First-principles data

- fergusonite lutetium niobate (C2/c, monoclinic), oxygen vacancy (VO), Wyckoff site 8f, x = 0.25, y = 0.03, z = 0.79, optimal growth conditions for forming this defect: r2SCAN with HSE06 band edges formation energy with Fermi level in mid gap -0.31 eV
- strontium gallium tantalate (I4/m, tetragonal), hydrogen in an interstitial position (H$_\text{i}$), growth conditions giving the lowest defect formation energy: r2SCAN with HSE06 band edges (remark: further charges may be stable) formation energy with Fermi level in mid gap 1.55 eV